Calculated properties

At the DFT (PBEsol) level, Mg5Se4SrTe2 (space group C2) shows a mean atomic volume of 23.7 Å³ per atom.
At the r2SCAN+rVV10 level, Ni5Se2Sn (space group Fmmm) shows a mean atomic volume of 15.2 Å³ per atom.